When FePt2Mn [C2/m, #12] is calculated with HSE06 (remark: doubtful: the cell isn't fully relaxed), the magnetic moment per atom is 2.13 μB/atom.